Calculations on Sr-doped polar orthorhombic HfO2 (Pca2₁) with Sr on 3.12% of cation sites and charge-compensating vacancies on 1.56% of O sites ((111) film, +2% epitaxial strain, one Hf31SrO63 SQS supercell) with r²SCAN+rVV10 yield a ⟨Z*⟩ of Sr of 2.63 e, a ⟨Z*⟩ of Hf of 5.17 e and a ⟨Z*⟩ of O of -2.59 e.
Calculations on monoclinic P21/c ZrO2 with 3.12% cation-site Sr doping and 1.56% of O sites vacant for charge compensation (in-plane lattice fixed to the polar phase's (111) plane at +1% biaxial strain, most stable orientation of this phase, one Zr31SrO63 special quasirandom structure) with r²SCAN+rVV10 yield a ⟨Z*⟩ of Sr of 2.70 e, a ⟨Z*⟩ of Zr of 5.29 e and a ⟨Z*⟩ of O of -2.65 e.
Calculations on monoclinic (P21/c) Hf0.5Zr0.5O2 with Sr on 3.12% of the cation sites and compensating vacancies on 1.56% of the O sites (stress-free, one quasi-random Zr16Hf15SrO63 cell) with r²SCAN+rVV10 yield a ⟨Z*⟩ of Sr of 2.67 e, a ⟨Z*⟩ of Hf of 5.16 e, a ⟨Z*⟩ of Zr of 5.23 e and a ⟨Z*⟩ of O of -2.60 e.